With ωB97M-V//ωB97X-D3(BJ), we obtain for the gas-phase oxidative addition Ir(acac)(CO)2 + NH3 → IrH(acac)(NH2)(CO)2 (acac: acetylacetonate) a κ$_{Eck}$ at 100 °C for the highest-lying TS of 3.8, a κ$_{Eck}$ at 200 °C for the highest-lying TS of 2.2, a κ$_{Eck}$ at 300 °C for the highest-lying TS of 1.7 and a κ$_{Eck}$ at 400 °C for the highest-lying TS of 1.4.
With ωB97M-V//ωB97X-D3(BJ), we obtain for the gas-phase oxidative addition Rh(C2H4)Cp + CH3CH2I → Rh(C2H4)(C2H5)CpI a κ$_{Eck}$ at 100 °C for the highest-lying TS of 1.1, a κ$_{Eck}$ at 200 °C for the highest-lying TS of 1.1, a κ$_{Eck}$ at 300 °C for the highest-lying TS of 1 and a κ$_{Eck}$ at 400 °C for the highest-lying TS of 1.